Calculated properties

With one-shot HSE06 on r²SCAN+rVV10 orbitals and geometries, we obtain for a freestanding (001)-oriented HfO2 thin film 4 cation layers thick, cut from the ferroelectric orthorhombic Pca2_1 phase ([001] polar axis, 1×2 in-plane cell, O²⁻ excess on the positive side and deficit on the negative side of 1 each per 52 Å² cell, sides defined by the as-cut polarization) (remark: not checked against measurements; the film left that phase as it relaxed, and what it became depends on the search) a surface excess energy per unit area relative to the parent crystal, averaged over both sides of 1.534 J/m^2 and a total energy relative to the bulk m-phase (P21/c) of 698.9 meV per cation.
Calculations on a free-standing (001) film of 2 cation layers cut from tetragonal (P42/nmc) Hf0.5Zr0.5O2 (indexed on a 3.6 × 3.6 × 5.2 Å cell, Hf and Zr in alternate planes, with 2 × (O replaced by 2 F) on each face per 26 Å² cell) with PBEsol on r²SCAN+rVV10 geometries (remark: not checked against measurements; the film left that phase as it relaxed, and what it became depends on the search) yield a slab excess energy over the bulk crystal and isolated HF and H2O at 0 K, divided by the combined area of both faces of -1.265 J/m^2, a ΔE vs. bulk m-phase (P21/c) and free HF and H2O at 0 K of -905.0 meV per cation and an abs(E_vac(top face) − E_vac(bottom face)) of 0.00 eV.